{"compound": "L10 iron platinum", "system": "(101) face, 6.5 Å film", "method": "DFT (PBE)", "remark": "doubtful: it includes the strain energy of another functional's geometry", "surface energy per unit area [J/m^2]": 1.9}
{"compound": "HfZr2S6", "space_group": "P-3m1", "system": "(11-20) surface, 4.7 Å film", "method": "DFT (PBEsol)", "surface energy per unit area [J/m^2]": 0.1}
{"compound": "rhombohedral BiAu₂InSb₂", "space_group": "R3m", "system": "(112̄0) face, 7.0 Å film", "method": "DFT (PBE)", "surface energy per unit area [J/m^2]": 0.4}
{"compound": "hexagonal FeNi", "space_group": "P6̄m2", "system": "(112̄0) face, 8.6 Å film", "method": "DFT (PBEsol)", "surface energy per unit area [J/m^2]": 2.6}
{"compound": "W2MoSi6", "space_group": "Fmmm", "system": "(110) surface, 7.8 Å film", "method": "DFT (PBEsol)", "surface energy per unit area [J/m^2]": 2.8}
{"compound": "trigonal Al₆Cu₂NiCo", "space_group": "P3m1", "system": "(112̄0) face, 4.0 Å film", "method": "PET-OMat-S (machine-learned potential)", "surface energy per unit area [J/m^2]": 1.4}
{"compound": "alpha-NiS", "space_group": "P63/mmc", "system": "(11-20) surface, 3.4 Å film", "method": "PET-OMat-S (machine-learned potential)", "surface energy per unit area [J/m^2]": 0.1}
{"compound": "trigonal SnCuAuAg", "space_group": "P3m1", "system": "(112̄0) face, 4.2 Å film", "method": "DFT (PBEsol)", "surface energy per unit area [J/m^2]": 0.9}
{"compound": "hexagonal ordered Hf₀.₅Ti₀.₅N", "space_group": "P6̄m2", "system": "(112̄0) face, 9.1 Å film", "method": "DFT (PBE)", "remark": "doubtful: it includes the strain energy of another functional's geometry", "surface energy per unit area [J/m^2]": 2.7}
{"compound": "cubic ZnCoFeCr", "space_group": "F4̄3m", "system": "(110) face, 6.1 Å film", "method": "DFT (PBEsol)", "surface energy per unit area [J/m^2]": 2.0}
{"compound": "cubic CoSr₂H₆", "space_group": "Fm3̄m", "system": "(111) face, 8.6 Å film", "method": "DFT (PBE)", "surface energy per unit area [J/m^2]": 0.5}
{"compound": "orthorhombic NiPtCoFe", "space_group": "Pmm2", "system": "(110) face, 8.4 Å film", "method": "DFT (PBEsol)", "surface energy per unit area [J/m^2]": 2.1}
{"compound": "trigonal ordered InP₀.₅Sb₀.₅", "space_group": "P3m1", "system": "(112̄0) face, 8.7 Å film", "method": "r2SCAN meta-GGA", "remark": "doubtful: it includes the strain energy of another functional's geometry", "surface energy per unit area [J/m^2]": 0.4}
{"compound": "PbSnSe2", "space_group": "P4/nmm", "system": "(100) surface, 4.3 Å film", "method": "SevenNet-0 (machine-learned potential)", "surface energy per unit area [J/m^2]": 0.1}
{"compound": "zinc blende boron monophosphide", "system": "(110) face, 6.4 Å film", "method": "PET-OMat-S (machine-learned potential)", "surface energy per unit area [J/m^2]": 1.9}
{"compound": "MgZn3S2Se2", "space_group": "P3m1", "system": "(11-20) surface, 10.0 Å film", "method": "MACE-MPA-0 (machine-learned potential)", "surface energy per unit area [J/m^2]": 0.3}
{"compound": "tetragonal VTi₂N₃", "space_group": "I4/mmm", "system": "(001) face, 6.3 Å film", "method": "r2SCAN meta-GGA", "surface energy per unit area [J/m^2]": 1.2}
{"compound": "monoclinic NbLaBa₂O₆", "space_group": "C2/m", "system": "(010) face, 12.3 Å film", "method": "DFT (PBE)", "surface energy per unit area [J/m^2]": 0.9}
{"compound": "HgCdSTe", "space_group": "P3m1", "system": "(11-20) surface, 8.7 Å film", "method": "DFT (PBE)", "remark": "doubtful: it includes the strain energy of another functional's geometry", "surface energy per unit area [J/m^2]": 0.1}
{"compound": "hexagonal ScRbO₂", "space_group": "P6₃/mmc", "system": "(112̄0) face, 6.6 Å film", "method": "DFT (PBE)", "surface energy per unit area [J/m^2]": 0.5}
{"compound": "fcc cobalt metal", "system": "(111) face, 8.0 Å film", "lab value": "Co (Fm-3m): mean surface energy = 2.282 J/m² (high temperature, near melting point)", "method": "MEAM (force field)", "surface energy per unit area [J/m^2]": 2.1}
{"compound": "TaWSi4", "space_group": "Cmmm", "system": "(010) surface, 11.9 Å film", "method": "PW91", "remark": "doubtful: it includes the strain energy of another functional's geometry", "surface energy per unit area [J/m^2]": 2.1}
{"compound": "tetragonal thorium orthogermanate (ThGeO₄)", "space_group": "I4₁/a", "system": "(001) face, 14.3 Å film", "method": "DFT-LDA", "remark": "doubtful: it includes the strain energy of another functional's geometry", "surface energy per unit area [J/m^2]": 1.2}
{"compound": "TaNbC2", "space_group": "P-6m2", "system": "(11-20) surface, 7.6 Å film", "method": "RPBE", "remark": "doubtful: it includes the strain energy of another functional's geometry", "surface energy per unit area [J/m^2]": 2.4}
{"compound": "orthorhombic HgPb₃SeTe₃", "space_group": "Amm2", "system": "(010) face, 18.2 Å film", "method": "DFT (PBEsol)", "surface energy per unit area [J/m^2]": 0.4}
{"compound": "Ag", "space_group": "Fm-3m", "system": "(111) surface, 16.8 Å film", "lab value": "Ag (Fm-3m): mean surface energy = 1.14 J/m² (crystal-vapour)", "method": "SCC-DFTB (tight binding)", "surface energy per unit area [J/m^2]": 1.1}
{"compound": "monoclinic ordered ReSi₀.₅Ge₀.₅", "space_group": "P2₁", "system": "(100) face, 9.7 Å film", "method": "DFT (PBE)", "surface energy per unit area [J/m^2]": 1.9}
{"compound": "trigonal InBNP", "space_group": "P3m1", "system": "(112̄0) face, 8.4 Å film", "method": "r2SCAN meta-GGA", "surface energy per unit area [J/m^2]": 0.8}
{"compound": "rhombohedral scandium orthoaluminate (ScAlO₃)", "space_group": "R3̄", "system": "(112̄0) face, 10.0 Å film", "method": "DFT-LDA", "surface energy per unit area [J/m^2]": 1.8}
{"compound": "Ta", "space_group": "Im-3m", "system": "(110) surface, 20.9 Å film", "lab value": "Ta (bcc, Im-3m): mean surface energy = 2.8 J/m²", "method": "DFT-LDA", "remark": "doubtful: it includes the strain energy of another functional's geometry", "surface energy per unit area [J/m^2]": 2.7}
{"compound": "cubic elemental iron (Fe)", "space_group": "Fm3̄m", "system": "(111) face, 5.9 Å film", "lab value": "Fe (Im-3m): mean surface energy = 2.1 J/m² (generally measured just below the melting point)", "method": "DFT (PBEsol)", "remark": "doubtful", "surface energy per unit area [J/m^2]": 3.0}
{"compound": "B20 chromium monosilicide", "system": "(001) face, 9.1 Å film", "method": "DFT (PBEsol)", "remark": "doubtful", "surface energy per unit area [J/m^2]": 2.5}